First-principles data

1. SiO2 on Si(001), added Sb atom (bonded to 3 O at 1.92 to 1.98 Å; 3.0 Å into the amorphous SiO2 from the interface) at a Si dangling bond (backed by three O) with Sb in place of the Si (charge 0; 3.0 Å into the amorphous SiO2 from the interface) in a stack: PBEsol ΔSCF on HSE06 geometries (remark: atoms' shifts narrowly missed their lab check; one small model of the interface; a final state kept from drawing electrons into an empty level) difference of the Sb 3d binding energy from that of gaseous SbH3 (the solid's counted from the valence band maximum of Si, and the gas's from the vacuum level) -4.70 eV